DFT results

Calculations on the product complex of the gas-phase abstraction Rh(EtCp)(chd) + F → Rh(cyclo[CH2CHCHCHCHCH])(EtCp) + HF (doublet; chd: 1,3-cyclohexadiene) with PBE0-D3(BJ)//ωB97X-D3(BJ) (remark: not checked against measurements) yield an enthalpy relative to the separated reactants at 298 K of -246.7 kJ mol⁻¹. With r2SCAN with half a core hole, we obtain for an O atom (neighbours Ga at 1.94 Å (which has 5 O), Ga at 1.98 Å (5 O), Zn at 1.99 Å (4 O), Zn at 2.48 Å (4 O); 2.53 Å from the defect) at an O vacancy (charge 0; the missing O was bonded to 1 In and 2 Zn; nearest metals Zn at 1.6 Å, In at 1.6 Å, Zn at 1.9 Å, Ga at 3.4 Å and Ga at 3.6 Å) in amorphous In-Ga-Zn oxide (In:Ga:Zn = 1:2:1) (remark: such values missed their lab check; a learned potential made the glass) an O K-edge XANES onset shift (same atom, with defect minus without) of -0.91 eV and an E_centroid(with defect) − E_centroid(without defect) for the same atom's O K-edge absorption of -0.32 eV. With r2SCAN, we obtain for a free-standing 5 nm thick (111) film of Au (space group Fm-3m) (21 atomic layers) (remark: not checked against measurements) a per-atom excess energy E_exc vs. bulk (0 K) of 0.038 eV per atom and an excess energy normalized by the nominal surface area at 0 K of 0.86 J/m^2. With B3LYP-D4/C-PCM with no outer waters, we obtain for [Zr(C4H4O5)(OH)2(H2O)2]⁰(aq) (distorted pentagonal bipyramidal, singlet, ligand bound by 1 alcohol OH and 2 carboxyl O, protonated at coordinated alcohol O; ligand, in any protonation state: L-malate) a bond distance from zirconium to the nearest carboxyl oxygen of the ligand of 2.139 Å, a largest distance from Zr to a coordinated carboxyl O atom of 2.186 Å, a bond length between zirconium and the ligand's alcohol OH of 2.343 Å, a shortest Zr–O(hydroxo) bond distance of 1.992 Å, a longest Zr–O(hydroxo) distance of 2.020 Å and a shortest bond distance between zirconium and an aqua ligand of 2.302 Å. Calculations on a Zn atom (bonded to 4 O; 3.60 Å from the defect) at an O vacancy with one H 2.9 Å away (charge -1; as H on metal; the missing O was bonded to 4 Zn; the metals nearest to the vacant site are Zn at 1.1 Å, Zn at 1.6 Å, Zn at 2.2 Å, Zn at 3.2 Å and Zn at 3.3 Å) in amorphous In-Ga-Zn oxide (In:Ga:Zn = 1:1:4) with r2SCAN (remark: such values missed their lab check; a learned potential made the glass; metals trap two of the electrons, and in HSE06 such forms are almost never as stable as charge +1; includes a lasting rearrangement of the glass; the sign means little, as η is near 1) yield an electric quadrupole interaction constant C_Q(⁶⁷Zn) of 27.7 MHz and a η (EFG) of 0.95. Calculations on an oxygen vacancy close to the interface between SiO2 and the polar faces of 4H-SiC (model 4) (3.3 Å into the amorphous SiO2 from interface 1, the Si face, (0001), of 4H-SiC against SiO2, total charge 0, reaction: Si-Si + a free H atom → Si• + H-Si, or a bridge of H) with RPBE (remark: one path at one site in one model; may include a change elsewhere in the stack; not checked against measurements) yield an energy of the initial state relative to the neutral site alone and an isolated H atom of 0.14 eV and an E_FS relative to neutral site + free H atom of -1.56 eV. With rev-vdW-DF2, we obtain for the ALD surface step H2* + Cl* → HCl* + H* on Rh(211) with 5.6 nm⁻² of preadsorbed Cl (1.07 nm² cell) (remark: not checked against measurements) a ΔE_rxn (species adsorbed separately) of 0.04 eV. With r2SCAN ΔSCF on r2SCAN+rVV10 geometries, we obtain for a C atom (in C6H16N2Zr; bonded to 3 H and C; one of 2 alike) of the adsorbed product of the step O-H* + O-Zr(NEtMe)3* → (O)2Zr(NEtMe)2* + HNEtMe (earlier: Zr(NEtMe)4 binds at O-H and loses NEtMe as HNEtMe) on amorphous SiO2 with 4.1 OH groups/nm² (coverage 0.69 per nm²) (remark: not checked against measurements; one small patch, and a learned potential made the glass; the surface is metastable, as it has a lower form; the product may have lower forms) a C 1s core-level shift (CLS) relative to C bonded to 3 H and C in gas-phase Zr(NEtMe)4 of -0.05 eV, an initial-state part of the C 1s shift (relative to C bonded to 3 H and C in gaseous Zr(NEtMe)4) of 0.48 eV and a final-state (screening) part of the C 1s shift (relative to C bonded to 3 H and C in gaseous Zr(NEtMe)4) of -0.53 eV. Calculations on interstitial O in amorphous In-Ga-Zn-O with an In:Ga:Zn atomic ratio of 2:1:2 (at a site where it rests at charge 0 as a peroxide ion, with O bonded to Zn at 1.99 Å, Zn at 2.05 Å, and O bonded to Ga at 2.10 Å, In at 2.24 Å, Zn at 2.25 Å, Fermi level at the conduction band minimum, against ½O2) with HSE06 (remark: a learned potential made the glass; not checked against measurements, and a related check on crystals missed; one site in one model) yield an energy required to form the defect in charge state -2 of -0.84 eV. Calculations on Ga vacancy (V_Ga) near the heterojunction of pseudomorphic Al0.5Ga0.5N with GaN(0001) (3.5 Å into the Al0.5Ga0.5N from interface 2, the N face, (000-1), of GaN against Al0.5Ga0.5N, at a site bonded to 4 N) with HSE06 (remark: one site in one model; this method missed its lab check) yield a Fermi level position above the Al0.5Ga0.5N VBM where the stable charge state changes between -1 and -2 of 2.07 eV, a depth of the (-1/-2) level below the Al0.5Ga0.5N conduction band minimum of 2.07 eV, a Fermi level position above the GaN VBM where the stable charge state changes between -2 and -3 of 2.02 eV, a depth of the (-2/-3) level below the GaN conduction band minimum of 1.19 eV, a Fermi level position above the Al0.5Ga0.5N VBM where the stable charge state changes between -2 and -3 of 2.43 eV and a depth of the (-2/-3) level below the Al0.5Ga0.5N conduction band minimum of 1.71 eV. Calculations on a Ga atom (bonded to 4 O; 3.73 Å from the defect) at an O vacancy (charge 0; the missing O was bonded to 1 In and 2 Ga; nearest metals Ga at 1.5 Å, In at 1.9 Å, Ga at 2.4 Å, Ga at 3.3 Å and Ga at 3.7 Å) in non-crystalline In–Ga–Zn oxide with [In]:[Ga]:[Zn] = 2:3:1 with r2SCAN (remark: not checked against measurements; a learned potential made the glass; with the core hole its sign may differ) yield an initial-state gallium 1s core-electron binding energy minus its mean value in the film without defects of 0.31 eV and a defect-induced initial-state shift in the Ga 1s binding energy of the same atom of -0.05 eV. Calculations on Pt randomly substituted for Ru in hexagonal elemental ruthenium (Ru) (space group P6_3/mmc) (12.0 per 100 lattice sites) with r2SCAN on PBEsol geometries yield an approx. Ru share of PDOS(E_F) of 91 % and an approx. Pt share of PDOS(E_F) of 9 %. With HSE06, we obtain for a Ge_Cd center in cadmium(II) telluride (CdTe) (with the pure elements as reservoirs) (remark: not checked against measurements) a defect formation energy with E_F halfway between the VBM and CBM of 1.90 eV, a stable charge state q at midgap E_F of 0.00 e, a formation energy in the +2 charge state with the Fermi level at the valence band maximum of 0.66 eV, a formation energy in the +1 charge state with the Fermi level at the valence band maximum of 1.15 eV and a formation energy in the 0 charge state with the Fermi level at the valence band maximum of 1.90 eV. With DD-r2SCAN, we obtain for a Ca_Hf-H_i pair in monoclinic hafnium(IV) oxide (space group P2_1/c) (net spin 1 μB at charge 0 and 0 μB at charge -1) (remark: one charge is never the lowest (negative U)) a transition level ε(0/-) measured from the VBM of 1.14 eV and a transition level ε(0/-) measured down from the CBM of 5.44 eV. With HSE06 on r2SCAN geometries, we obtain for an O atom (bonded to 2 Ga and 1 Zn; 3.81 Å from the defect) at interstitial H (charge +1; as a hydroxyl; nearest metals Ga at 2.4 Å, Zn at 2.6 Å, Zn at 2.6 Å, Ga at 2.8 Å and Zn at 3.1 Å) in non-crystalline In–Ga–Zn oxide with [In]:[Ga]:[Zn] = 1:3:6 (remark: such values missed their lab check; a learned potential made the glass) a ¹⁷O quadrupole coupling constant (C_Q) of 4.38 MHz. Calculations on one impact of a neutral 50 eV Ar atom on Cl:Si0.5Ge0.5(100)-2×1 with one terminal Cl on each of the two atoms of every dimer (incident at 75° from the normal, on a line that passes 1.85 Å from Cl 1.9 Å above the top and 1.08 Å from Cl 2.0 Å above the top, slab at 0 K, at the moment of the greatest force on the projectile) with PBEsol on r2SCAN geometries (remark: not checked against measurements; one trajectory, not a mean) yield a system potential energy measured from that of the unperturbed target and the free projectile of 6.34 eV.